DFT results

## slab model of the tetragonal HfO2 (001) surface (P42/nmc, free-standing, 6 cation layers), 2 adsorbed NH3 per face per 25 Å² surface unit cell, indices based on a 3.6 × 3.6 × 5.2 Å unit cell
r2SCAN+rVV10 results
remark: not checked against measurements; the bare film is only metastable; it may have no barrier to the lower form; sensitive to the arrangement of H; only metastable
ionisation potential shift relative to the clean slab (measured from the bulk valence band maximum, averaged over the two faces): -3.68 eV

## freestanding (011)-oriented ZrO2 thin film 8 cation layers thick, cut from the ferroelectric orthorhombic Pca2_1 phase, polar direction [001], N substituting for lattice O (positive face) and adsorbed H⁺ (negative face), each at 1 per 38 Å² cell
HSE06 on r2SCAN+rVV10 geometries results
remark: not checked against measurements; the bare film is only metastable; sensitive to the arrangement of H
ionisation potential shift relative to the clean slab (measured from the bulk valence band maximum, averaged over the two faces): -0.02 eV

## freestanding (011)-oriented Hf0.5Zr0.5O2 thin film 8 cation layers thick, cut from the ferroelectric orthorhombic Pca2_1 phase, polar axis c, Hf and Zr in alternating planes, +1.5% biaxial strain, 1 × (OH⁻ on the positive face and H⁺ on the negative face) per 39 Å² cell
r2SCAN+rVV10 results
remark: not checked against measurements; the bare film is only metastable; sensitive to the arrangement of H
ionisation potential shift relative to the clean slab (measured from the bulk valence band maximum, averaged over the two faces): 0.22 eV